Calculated properties

We ran DFT-r2SCAN on Ge$_5$C (P$\bar{3}$m1, #164) and found that its lattice constant a is 3.783 Å and its lattice constant c is 18.58 Å.
We ran r2SCAN+SOC on NbPt3Al2 (P4/mmm) (remark: doubtful: it includes the strain energy of another functional's geometry) and found that its formation energy is -0.9 eV/atom.
We ran HSE06+D3(BJ) on N substituting for S (next to 3 Hf) in HfSn2S2Se4 (P3m1) (1 in 8) and found that its theoretical gap between filled and empty levels is 0.000 eV.
We ran DFT-PBEsol on TaV$_5$C$_4$ (C2/m, #12) and found that its volume is 11 Å³/atom.
When SrAsH(110) surface (P2$_1$/m, #11) (12.6 Å thin film) is calculated with r2SCAN+D3(BJ)+SOC (remark: doubtful: it includes the strain energy of another functional's geometry), the surface energy is 0.5 J/m2.
We ran DFT-r2SCAN on Ga8RhSe7 (C2/m) (close pair) (remark: doubtful) and found that its net spin moment of the cell is 0.444 μB and its largest spin moment on one atom is 0.158 μB.
When Sr$_2$NiCu (R3m, #160) is calculated with MACE-MPA-0 (machine-learned potential), the formation energy is -0.1 eV/atom.
We ran MACE-MPA-0 (machine-learned potential) on the (10-10) surface of CeNiZn (P-62m) (17.8 Å film) and found that its surface energy is 1.3 J/m2.
We ran PBEsol+D3 on Ca$_2$ZnNAs(100) surface (P2$_1$/m, #11) (12.7 Å thin film) and found that its electron affinity is 1.2 eV.
When Ge substituting for In (site 3 of 3) in In3GaSe4 (Cm) (1 in 12) is calculated with r2SCAN+rVV10, the theoretical gap between filled and empty levels is 0.000 eV.
When the (110) surface of Cs3Te2Se2 (P-1) (8.8 Å film) is calculated with DFT-r2SCAN (remark: doubtful: it includes the strain energy of another functional's geometry), the surface energy is 0.1 J/m2.
When HfTiNi2 (P21/m) is calculated with DFT-r2SCAN, the lattice constant a is 5.152 Å, the lattice constant b is 4.003 Å, the lattice constant c is 6.184 Å, the density is 9.674 g/cm³, the mean distance to the nearest neighbour is 2.532 Å and the β of the conventional cell is 112.3 °.